Computed values

aminated m-HfO2(001) (3.8 μ-NH2/nm², 3.8 μ-OH/nm²) + 1.9 adsorbed HF/nm², 1.05 nm^2 surface supercell | r²SCAN+rVV10 (remark: a rebuilt layer, which a real surface needn't reach; from a provisional projection; the starting surface has a lower form) | mean H-N ICOHP (added H bonded to 1 N) -8.95 eV | mean H-N bond order ICOBI (added H bonded to 1 N) 0.84
GaN(0001) with 75% of the surface Ga atoms terminated by OH and 25% by H2O, after adsorption of 5.7 HCl/nm², 1.05 nm^2 surface supercell | r²SCAN+rVV10 (remark: a rebuilt layer, which a real surface needn't reach; from a provisional projection; the polar slab has an unscreened field; the starting surface has a lower form) | mean H-N ICOHP (added H bonded to 1 N) -8.96 eV | mean H-N bond order ICOBI (added H bonded to 1 N) 0.81
initially bare AlN(10-10), after adsorbing 2.2 H per nm², 0.93 nm² cell | r²SCAN+rVV10 (remark: from a provisional projection) | mean H-N ICOHP (added H bonded to 1 N) -8.57 eV | mean H-N bond order ICOBI (added H bonded to 1 N) 0.86